DFT results

Q: What does HSE06 on r2SCAN geometries give for an O atom (bonded to 2 In and 1 Ga; 2.79 Å from the defect) at interstitial H (charge +1; as a hydroxyl; nearest metals Ga at 2.4 Å, Ga at 2.6 Å, Zn at 2.7 Å, Zn at 2.9 Å and In at 3.2 Å) in low-density non-crystalline InGaZnO4 (mass density 4.75 g/cm³) (remark: such values missed their lab check; a learned potential made the glass)?
A: The ¹⁷O quadrupolar coupling constant C_Q is 5.40 MHz.